Ni$_{6}$SbTe$_{2}$ [I$\bar{4}$m2, No. 119] | r²SCAN+rVV10 | calculated band gap: 0.0 eV
Ta$_{3}$Be$_{2}$ [P4/mbm, No. 127], (100) face | r2SCAN | electron work function: 3.9 eV
AgHg$_{2}$BSe$_{4}$ [I$\bar{4}$2m, No. 121], (101) face | r²SCAN+rVV10 (remark: perhaps lowered by a distortion) | surface energy per unit area: 0.4 J m⁻²
Zn$_{3}$BeSe$_{4}$ [P$\bar{4}$3m, No. 215] | Boltzmann equation in r²SCAN | ratio of largest to smallest principal lattice thermal conductivity at room temperature from the phonon Boltzmann equation at the r²SCAN level: 1.00 | lowest directional κ$_{L}$ at room temperature (r2SCAN, phonon BTE): 15.97 W/(m K) | average frequency-normalised phonon broadening at room temperature at the r2SCAN level: 0.7 % | r2SCAN BTE lattice thermal conductivity at room temperature, averaged over x, y and z: 15.97 W/(m K)